Calculated properties

| Compound | Space group | Case | Method | Remark | Result | experimental value |
|---|---|---|---|---|---|---|
| CdMnTe2 | P-4m2 | - | PBE | - | volume 33.4 Å³/atom | - |
| Hf2SrBaO6 | P4/mmm, no. 123 | - | PBEsol | - | density 8.044 g/cm³; mean distance to the nearest neighbour 2.223 Å; lattice constant a 4.121 Å; lattice constant c 8.241 Å; mean distance from the Hf site to its 6 nearest neighbours 2.060 Å | - |
| Y3TaO7 | C2221 | - | revTPSS | - | calculated smallest direct gap 3.904 eV | - |
| Cu3Ni | R-3m, no. 166 | ε_biax = +2% in the (0001) plane, all other strains zero | LDA | - | density of states within about 0.2 eV of the Fermi level 0.506 states/eV per atom; mean Fermi velocity 5.518 10⁵ m/s; energy relative to the unstrained cell 12.40 meV/atom; mean in-plane stress, positive in tension 8.943 GPa | - |
| BiAu | P3m1, no. 156 | - | PBE | - | density 12.16 g/cm³; mean distance to the nearest neighbour 2.985 Å; lattice constant a 4.328 Å; lattice constant c 20.49 Å; mean distance from the Bi site to its first shell of neighbours 3.247 Å | - |
| Ti2ZrBa3O9 | Pmm2, no. 25 | at a pressure of 6 GPa | PBEsol | doubtful | hole mass (harmonic mean over directions) 1.230 m_e | - |
| AlGaIn4N6 | P3m1, no. 156 | +2% axial strain in the [11-20] direction | LDA | - | calculated band gap 0.31 eV | - |
| rutile vanadium(IV) oxide | P42/mnm, no. 136 | (110) biaxial strain, ε = +2.4% | PBEsol | - | lattice constant a 4.573 Å; lattice constant c 2.873 Å; density 4.587 g/cm³; mean distance to the nearest neighbour 1.923 Å; shortest distance from O to its first shell of neighbours 1.914 Å; longest distance from O to its first shell of neighbours 1.983 Å | unstrained VO2 (tetragonal VO2(R), P42/mnm): a = 4.554, c = 2.856 Å (above the 68 C transition); unstrained VO2 (tetragonal, P42/mnm): density 4.65 g/cm³ (theoretical density) |
| Hf2CaPbO6 | I-42m, no. 121 | - | PBE | - | calculated band gap 3.40 eV | - |
| BiMg3 | Pm-3m, no. 221 | at the lattice parameters of Mg3Sb | LDA | - | bulk modulus 61 GPa | - |
| ZrTa8AlC6 | P-6m2 | - | LDA | doubtful: it includes the strain energy of another functional's geometry | formation energy -0.65 eV/atom | - |
| NiTbSi2 | Cmcm, no. 63 | at the lattice parameters of LaNiSi2 | PBE | - | mean distance to the nearest neighbour 2.535 Å; mean distance from the Tb site to its 15 nearest neighbours 3.200 Å | - |